cubic zinc sulphide, H at an interstitial site, spin magnetic moments of 1 and 0 μB in charge states 0 and -1, respectively / DD-r²SCAN (remark: one charge is never the lowest (negative U); such barriers missed their lab check, and real ones can be far lower) / classical electron capture barrier at charge 0 from the configuration coordinate diagram 0.54 eV / activation barrier for capture of an electron at charge 0, Marcus model 0.23 eV / Eb (Marcus), hole capture, q = -1 0.21 eV
restructured form of amorphous HfO2 with F, recoil ejection of O from the surface, momentum imparted along the outward normal to O lying 3.15 Å below the uppermost atom and held to the surface by 3 O-Hf bonds, 1.19 nm² surface cell at 0 K / r²SCAN (remark: a learned potential made the glass) / mean length of its O-Hf bonds to the surface before the kick 2.10 angstrom / q_Bader of the kicked O (before the kick) -1.28 e / average QTAIM charge of the Hf atoms directly bonded to it before the impulse 2.63 e